Simulation summary

We ran HSE on arsenic on the oxygen site in β-Ga2O3 (C2/m) (3-coordinate O site, mean O–Ga bond length 1.91 Å, spin-only moments 1 μB (charge 0) and 0 μB (charge -1)) (remark: one charge is never the lowest (negative U)) and found that its charge-state transition level (0/-) referenced to the VBM is 2.90 eV and its charge-state transition level (0/-) under the CBM is 1.31 eV.
We ran vdW-DF2 on EtSH adsorbed on bare β-Mo2N(001) (coverage 0.69 per nm², reacted: split into C2H5S (on Mo) and H (on Mo), 1 S-H bond opened) (remark: the same calculation in r2SCAN+rVV10 missed its lab check; the surface is metastable, as it has a lower form; other products may be lower) and found that its reaction energy for chemisorption from the gas, with reaction at the surface (negative = exothermic) is -1.96 eV.
We ran r²SCAN on HSE06 geometries on a boron–nitrogen defect pair (B_C–N_C) in 4H-SiC (4H polytype, charge +1, spin 1/2, on the hexagonal site of C and the quasi-cubic site of C, about C1 symmetry) and found that its total net spin on boron atoms is 0.29 electrons, its total net spin on carbon atoms is 0.54 electrons, its total net spin on nitrogen atoms is 0.00 electrons and its total net spin on silicon atoms is 0.17 electrons.
When an In atom (bonded to 6 O; 3.80 Å from the defect) at an O vacancy holding one H (charge -1; as H on metal; the missing O was bonded to 3 In and 1 Ga; nearest metals Ga at 1.9 Å, In at 2.6 Å, In at 2.7 Å, In at 3.1 Å and Ga at 3.2 Å) in a-InGaZnO4 at a low density of 5.53 g/cm³ is calculated with HSE06 on r²SCAN geometries (remark: such values missed their lab check, which had only other elements; a learned potential made the glass; metals trap two of the electrons, and in HSE06 such forms are almost never as stable as charge +1; includes a lasting rearrangement of the glass), the ¹¹⁵In NQCC (C_Q) is 194 MHz.
When the reaction CH3CH* + O* → CH2CH* + OH* on Ru(10-15) is calculated with r²SCAN+rVV10//rev-vdW-DF2 (remark: not checked against measurements), the energy change of the surface reaction, each species adsorbed on its own is -0.07 eV.
We ran r²SCAN-D4//ωB97X-D3(BJ) on the gas-phase dissociative ionization e⁻ + PH2Br → PHBr + H⁺ + 2 e⁻ (remark: not checked against measurements) and found that its thermodynamic energy threshold E_thr at 0 K is 16.71 eV.
We ran r²SCAN+rVV10 on Zn/O co-substituted wurtzite Al0.75Sc0.25N (4.17% of cation sites Zn, 4.17% of anion sites O) (0 GPa, one Al34Sc12Zn2N46O2 quasirandom supercell, spatially uniform +P to −P switching through P6_3/mmc) and found that its spontaneous polarization Ps (half the switched charge along c) is 116.2 μC cm⁻², its anion switching displacement relative to the cations (mean) is 1.110 angstrom and its path-averaged effective charge of an anion is -2.94 e.
When SrPtSb (P-6m2) (r²SCAN geometry) is calculated with r²SCAN+SOC (remark: without dispersion, so weakly bound layers or chains may lie too far apart), the mean Fermi velocity vF is 7.53 ×10⁵ m/s.
We ran PBEsol on rescaled r²SCAN geometries on a free-standing 0.84 nm thick (10-10) film of MoP (P-6m2) (6 atomic layers, unlike faces with the top one P-terminated, with 9.7 Cl atoms/nm² adsorbed in an ordered layer on the top face) and found that its Fermi-level DOS normalized per conductor atom is 0.690 states/(eV atom).
When SiMe3(NHSiMe3) adsorbed on Ge(100)-(2×1), with one H on each dimer atom (molecularly adsorbed at 0.78 per nm²) is calculated with r²SCAN+rVV10, the total Bader charge summed over the adsorbate atoms, net of nuclear charge is -0.03 e and the shift in the local vacuum level above the surface upon adsorption is -0.12 eV.
When Heusler LiAg2In is calculated with LAK (remark: not checked against measurements), the areal ballistic conductance for transport normal to the (001) plane is 0.802 ×10¹⁵ S/m², the areal ballistic conductance for transport normal to the (110) plane is 0.775 ×10¹⁵ S/m², the areal ballistic conductance for transport normal to the (111) plane is 0.802 ×10¹⁵ S/m² and the mean ballistic G/A, averaged over all planes is 0.791 ×10¹⁵ S/m².
When the reaction Hf(NMe2)4 → Hf(NMe2)3* + NMe2* (Hf(NMe2)4 = tetrakis(dimethylamido)hafnium) at a full inhibitor layer of methanesulfonic acid (bound by MeSO3H → CH3SO3* + ½ H2; 5.4 per nm²) on bare copper(111) (1.48 nm² of surface per supercell) is calculated with r²SCAN+rVV10 (remark: not checked against measurements; other bonds change too; the inhibitors move aside, over an unknown barrier; the reference layer relaxed to a lower form), the reaction energy from the separated reactants to the adsorbed products is -0.04 eV.